compound, system, method, remark, result
"Al2O3(0001) (α phase, clean surface)", "surface O atom (bonded to H and 3 Al; 0.1 Å below the adsorbate-free surface's top heavy atom) beside reacted HI (split into I (on Al) and H (on O)), adsorbed at a surface density of 0.73 × 10¹⁴ per cm²", PBEsol ΔSCF on r²SCAN+rVV10 geometries, "its lab check passed, but had no case like this; other products may be lower", "core-level O 1s binding energy (from the vacuum level of the adsorbate-free surface, calibrated to one measured line) 537.88 eV; core-level O 1s binding-energy shift (relative to the substrate's own line) 2.41 eV"
α-cristobalite SiO2(101) with 4.9 single silanols per nm², "surface O atom (bonded to H and Si, and to Al of the adsorbate; donating an H bond to O; 0.1 Å below the adsorbate-free surface's top heavy atom) beside the adsorbed product of the step Al-O-H* + Hf(NMe2)4 → Al-O-Hf(NMe2)3* + HNMe2 (earlier: AlMe3 monomer binds at O-H and loses Me as CH4, then H2O replaces the grafted group's Me with OH, releasing CH4 (twice)), coverage 0.61 per nm²", r²SCAN ΔSCF on r²SCAN+rVV10 geometries, "its lab check passed, but had no case like this; the product may have lower forms", "core-level O 1s binding energy (from the vacuum level of the adsorbate-free surface, calibrated to one measured line) 539.96 eV; core-level O 1s binding-energy shift (relative to the substrate's own line) 1.99 eV; initial-state part of the O 1s shift (relative to the substrate's own line) 1.77 eV; final-state (screening) part of the O 1s shift (relative to the substrate's own line) 0.22 eV"
clean Co(0001) surface, "O atom (in C5O5W; bonded to C, and to Co of the surface; O-C 1.22 Å, O-surface Co 2.09 Å) of reacted W(CO)6 (split into C5O5W (on Co) and CO (on Co)), adsorbed at a surface density of 1.19 × 10¹⁴ per cm²", r²SCAN ΔSCF on r²SCAN+rVV10 geometries, "its lab check passed, but had no case like this; other products may be lower", "core-level O 1s binding energy (from the Fermi level, calibrated to one measured line) 530.86 eV"
"hydroxylated monoclinic HfO2(-111) surface (2.3 terminal OH/nm², 2.3 bridging OH/nm²)", "surface O atom (bonded to Hf, and to Hf of the adsorbate; accepting an H bond from O; level with the adsorbate-free surface's top heavy atom) beside the adsorbed product of the step O-Hf(OMe)3* + H2O → O-Hf(OH)(OMe)2* + MeOH (earlier: Hf(OMe)4 monomer binds at O-H and loses OMe as MeOH), adsorbed at a surface density of 0.76 × 10¹⁴ per cm²", r²SCAN ΔSCF on r²SCAN+rVV10 geometries, "its lab check passed, but had no case like this; the product may have lower forms", "core-level O 1s binding energy (from the vacuum level of the adsorbate-free surface, calibrated to one measured line) 535.08 eV; core-level O 1s binding-energy shift (relative to the substrate's own line) -0.12 eV; initial-state part of the O 1s shift (relative to the substrate's own line) -0.29 eV; final-state (screening) part of the O 1s shift (relative to the substrate's own line) 0.17 eV"